crystal, symmetry, method, magnetic anisotropy constant [MJ/m³], magnetic anisotropy energy [meV per magnetic atom]
GaCrRuO6, "P42nm, no. 102", r2SCAN with spin–orbit coupling, -1.33, -0.37
CrTiSe4, P2/m, r2SCAN with spin–orbit coupling, 0.0083, 0.0066